| Crystal | Space group | Case | Method | Remark | Highest spin magnetic moment among all atomic sites [μB] |
|---|---|---|---|---|---|
| NbTa3O10 | Amm2, No. 38 | neutral Ta vacancy (V_Ta) (site 3 of 3), 28-atom cell | GGA-PBEsol | doubtful | 1.059 |
| tetragonal scheelite VBiO4 | I41/a, No. 88 | neutral O vacancy (Vac_O), 24-atom cell | GGA-PBEsol | doubtful | 0.824 |